Calculations on an O atom (neighbours Zn at 1.94 Å (which has 4 O), Zn at 2.04 Å (4 O), In at 2.16 Å (5 O), In at 2.17 Å (6 O); 3.98 Å from the defect) at an O vacancy (charge 0; the missing O was bonded to 1 In, 1 Ga and 1 Zn; nearest metals Zn at 1.6 Å, Ga at 1.9 Å, In at 1.9 Å, Ga at 2.6 Å and Ga at 3.0 Å) in glassy InGaZnO4 (1 eV broadening, energy scale calibrated to ZnO's measured peak) with LAK with a full core hole on r2SCAN geometries (remark: not checked against measurements; a learned potential made the glass) yield a peak absorption cross section at the oxygen K edge (1st peak out of 3) of 0.98 Mb, an O K-edge absorption cross section at the 2nd of 3 peaks of 0.78 Mb and a σ_peak (O K-edge XAS, peak 3 of 3) of 0.55 Mb.